Computed values

With optB86b-vdW, we obtain for PoSe$_{2}$ (P$\bar{3}$m1) a magnetic moment per atom of 0.00 Bohr magnetons per atom.
Calculations on Cs2LiBiO3 (P213) with HSE06 yield a magnetic moment per atom of 0.00 Bohr magnetons per atom.